Calculated properties

crystal  symmetry  system  method  remark  relative energy taking the P-6m2 atomic ordering with 12% unlike-species pairs as zero [meV per atom]
ordered W0.5Mo0.5N  P-6m2  P-6m2 ordered phase, 6% dissimilar pairs  DFT-PBE  doubtful: it includes the strain energy of another functional's geometry  2.043
MoN2Ti  P3m1  -  DFT (LDA)  doubtful: it includes the strain energy of another functional's geometry  0.585
Mo3N4Nb  P-6m2  P-6m2 ordered phase, 6% dissimilar pairs  PET-MAD-S 1.6 (machine-learned potential)  -  2.471